formula, system, method, remark, result
regular-density glassy SiO2 (structure created by bond switching), "reaction Si-O + NH3 → Si-NH2 + H-O of one molecule with one Si-O bond, representative scissile bond of 1.61 Å, attacked Si center 4-fold coordinated by O, departing O 2-fold by Si with a bond angle of 146°", rev-vdW-DF2 on r2SCAN+rVV10 geometries, "barely checked against measurements; the glass is a bond-switching model; other bonds change too; probably about 0.2 eV too low, to judge by coupled cluster on molecules; includes the molecule's move from another atom, where it may react more easily", energy barrier relative to the most stable pre-reaction complex at the bond 1.83 eV
otherwise H-saturated Si(110), "reaction PH3(g) → PH2* + H* (dissociative adsorption) at two bonded surface atoms (bare Ge and bare Ge), surface cell area 1.25 nm²", RPBE//r2SCAN+rVV10, r2SCAN+rVV10 missed its lab check on barriers, activation barrier from the adsorbed state 0.78 eV; ΔE‡ measured from the infinitely separated reactants 0.56 eV; energy barrier of the reverse step 1.47 eV
"Si(111), with one H on each top Si atom", "etch step (*Si)3SiH + H2O(g) + NH3(g) → (*Si)3Si(OH) + H2(g) + NH3(g) (H2O replacing H, with NH3 as the proton's relay), 1.15 nm² cell", rev-vdW-DF2//r2SCAN+rVV10, r2SCAN+rVV10 missed its lab check on barriers; a higher saddle may lie on the way; the saddle covers only part of the step, "intrinsic activation energy (relative to the adsorbed reactant) 0.76 eV; relative energy of the transition state, with the separated reactants as zero 0.25 eV; reverse activation barrier relative to the adsorbed products 1.06 eV"
"amorphous Si3N4, surface groups: 4.3 NH2/nm² + 4.3 NH/nm²", "reaction hexyne → C6H10* (in which the surface's Si-N bond parts; hexyne = 3-hexyne), 1.16 nm² surface unit cell", HSE06-D3(BJ)//r2SCAN+rVV10, r2SCAN+rVV10 missed its lab check on barriers; its edge-sharing tetrahedra may be unusually reactive; one patch of a glass that a learned potential made; the adsorbed and transition states count from slightly different forms of the surface; the reference surface relaxed to a lower form; the slab has a lower form; the surface rearranged as it relaxed, Ea from the adsorbed state 2.08 eV